Compound & Space group & Theory & Atomic volume [Å^3/atom] \\
\hline
Cd$_{3}$Zn$_{3}$S$_{2}$Te$_{4}$ & Pm & DFT (PBEsol) & 27.8 \\
Na$_{3}$Li$_{3}$Zn$_{2}$NiO$_{6}$ & P31m & DFT (r2SCAN) & 10.7 \\
Ta$_{2}$GaCl$_{6}$ & C2/m & r2SCAN+rVV10 & 23.1 \\
ZrNbMo2Si2 & Pmn21 & hybrid DFT (HSE06) & 15.9 \\